Simulation summary

[optB88-vdW//rev-vdW-DF2] BBB adsorbed on Ni/Si-terminated NiSi(111) (remark: the same calculation in rev-vdW-DF2 missed its lab check; the surface itself rearranges): reaction energy of formation from gaseous BH3 and gaseous H2 = -1.49 eV
[HSE06-D3(BJ)//r2SCAN+rVV10 with a ωB97M-V cluster correction] low-cristobalite SiO2(101) with 4.9 single silanol groups per square nanometre, reaction O-Sn(NMe2)3* + H → O-Sn(NMe2)2* + HNMe2 (ligand's removal by a hydrogen atom; following O-H* + Sn(NMe2)4 → O-Sn(NMe2)3* + HNMe2; the grafted Sn is bonded to one O of the surface), slab model with a 1.63 nm² lateral cell (remark: not checked against measurements; the surface has already gained unpaired spins): adsorption energy before reaction (negative if bound) = -0.81 eV
[r2SCAN meta-GGA] amorphous In-Zn oxide (In:Zn = 2:1), In atom (with a share of the trapped electrons; neighbours O at 2.14, 2.14, 2.16 and 2.16 Å; nearest metal In at 2.80 Å; 3.5 Å from the defect) at interstitial H (charge -1; as a hydroxyl; nearest metals In at 2.5 Å, In at 2.8 Å, In at 2.8 Å, In at 3.1 Å and In at 3.4 Å) (remark: such values missed their lab check, which had only other elements; a learned potential made the glass; metals trap two of the electrons, and in HSE06 such forms are almost never as stable as charge +1; includes a lasting rearrangement of the glass; the sign means little, as η is near 1): ¹¹⁵In NQCC (C_Q) = -168 MHz, EFG asymmetry parameter η = 0.93
[r2SCAN meta-GGA] β-Si3N4 in P63/m, complex of substitutional Ge on the Si site and an interstitial H atom, ground-state structure at each charge state q (remark: not checked against measurements): min eig(Pij), elastic dipole tensor, q = -1, EF − E_VBM = 0 (positive for expansion) = 2.4 eV, middle principal elastic dipole moment at charge -1, Fermi level at VBM (sign convention: positive expands the crystal) = 5.9 eV, largest principal elastic dipole component, q = -1, Fermi level referenced to and set at the VBM (positive sign for lattice dilation) = 19.5 eV